Computed values

N$_{5}$NbY$_{4}$ in I4 / r2SCAN / electrons per atom (filled shells, Y 4d) 1.5 / band centre from the Fermi level (filled shells, Y 4d) -3.85 eV / electrons per atom (filled shells, Nb 4d) 3.2 / band centre from the Fermi level (filled shells, Nb 4d) -4.15 eV / electrons per atom (filled shells, N 2p) 4.1 / band centre from the Fermi level (filled shells, N 2p) -4.07 eV
Cu3ErO8Pb2Sr2 in P4/mmm, #123 / r²SCAN+U / electrons per atom (filled shells, Pb 6s) 1.8 / band centre from the valence band top (filled shells, Pb 6s) -6.65 eV / electrons per atom (filled shells, Pb 6p) 1.2 / band centre from the valence band top (filled shells, Pb 6p) -3.30 eV / electrons per atom (filled shells, Er 5d) 1.2 / band centre from the valence band top (filled shells, Er 5d) -3.85 eV
Al$_{3}$CrGe$_{2}$Sc$_{3}$ in P$\bar{6}$2m / r2SCAN / electrons per atom (filled shells, Ge 4s) 1.3 / band centre from the Fermi level (filled shells, Ge 4s) -9.25 eV / electrons per atom (filled shells, Ge 4p) 3.2 / band centre from the Fermi level (filled shells, Ge 4p) -3.23 eV
pyrargyrite Ag3SbS3 in R3c / r²SCAN+rVV10 / electrons per atom (filled shells, Ag 4d) 9.8 / band centre from the valence band top (filled shells, Ag 4d) -4.10 eV / electrons per atom (filled shells, Sb 5s) 1.8 / band centre from the valence band top (filled shells, Sb 5s) -9.24 eV / electrons per atom (filled shells, Sb 5p) 2.6 / electrons per atom (filled shells, S 3p) 4.8
BiI$_{6}$LiNa$_{2}$ in R3 / r²SCAN+rVV10 / electrons per atom (filled shells, Bi 6s) 2.0 / band centre from the valence band top (filled shells, Bi 6s) -9.87 eV / electrons per atom (filled shells, Bi 6p) 2.3 / electrons per atom (filled shells, I 5p) 5.5 / band centre from the valence band top (filled shells, I 5p) -1.10 eV
C30H18N6 in P-1 / r²SCAN+rVV10 / electrons per atom (filled shells, C 2p) 2.7 / band centre from the valence band top (filled shells, C 2p) -5.09 eV / electrons per atom (filled shells, H 1s) 0.7 / band centre from the valence band top (filled shells, H 1s) -5.89 eV / electrons per atom (filled shells, N 2p) 3.5 / band centre from the valence band top (filled shells, N 2p) -3.89 eV
Cu$_{2}$Sb$_{2}$Se$_{5}$ in C2/m / r²SCAN+rVV10 / electrons per atom (filled shells, Cu 3d) 9.6 / band centre from the Fermi level (filled shells, Cu 3d) -2.54 eV / electrons per atom (filled shells, Sb 5s) 1.8 / band centre from the Fermi level (filled shells, Sb 5s) -8.79 eV / electrons per atom (filled shells, Sb 5p) 2.6 / electrons per atom (filled shells, Se 4p) 4.5
BiPd$_{5}$Pt$_{6}$ in Immm / r2SCAN / electrons per atom (filled shells, Bi 6p) 2.9 / band centre from the Fermi level (filled shells, Bi 6p) -5.08 eV
FeKSe$_{2}$ in C2/c / r²SCAN+rVV10 / electrons per atom (filled shells, K 3p) 6.0 / band centre from the valence band top (filled shells, K 3p) -13.81 eV / electrons per atom (filled shells, Fe 3d) 6.3 / band centre from the valence band top (filled shells, Fe 3d) -3.67 eV / electrons per atom (filled shells, Se 4p) 4.9 / band centre from the valence band top (filled shells, Se 4p) -2.42 eV
La$_{2}$Mg$_{4}$NiPt in Amm2 / r2SCAN / electrons per atom (filled shells, La 5d) 2.7 / band centre from the Fermi level (filled shells, La 5d) -1.89 eV / electrons per atom (filled shells, La 4f) 0.2 / band centre from the Fermi level (filled shells, La 4f) -1.41 eV / electrons per atom (filled shells, Ni 3d) 9.0 / band centre from the Fermi level (filled shells, Ni 3d) -1.58 eV
TlPbCrCl6 in P312 / r²SCAN+U+rVV10 / electrons per atom (filled shells, Tl 6s) 2.0 / band centre from the valence band top (filled shells, Tl 6s) -2.99 eV / electrons per atom (filled shells, Tl 6p) 0.7 / electrons per atom (filled shells, Pb 6s) 2.0 / band centre from the valence band top (filled shells, Pb 6s) -6.01 eV / electrons per atom (filled shells, Pb 6p) 1.2
LiAcPt2Sn2 in P-3m1 / r2SCAN / electrons per atom (filled shells, Sn 5s) 1.4 / band centre from the Fermi level (filled shells, Sn 5s) -7.83 eV / electrons per atom (filled shells, Sn 5p) 2.8 / band centre from the Fermi level (filled shells, Sn 5p) -3.17 eV